{"formula": "CrFe4Rh", "sg": "F-43m", "case": "biaxial ε_∥ = +2.25%, (001) plane", "xc": "LDA", "remark": "doubtful", "density of states within about 0.2 eV of the Fermi energy [states/eV per atom]": 0.949, "spin polarisation in the vicinity of the Fermi level [%]": 25.35, "max. atomic spin moment m_s [μB]": 1.679, "spin-orbit-induced magnetic anisotropy energy (positive for an easy axis) [meV/atom]": -0.032, "magnetocrystalline anisotropy constant K (K > 0 for an easy axis) [MJ/m³]": -0.459, "orbital moment of the most magnetic element [μB]": 0.013}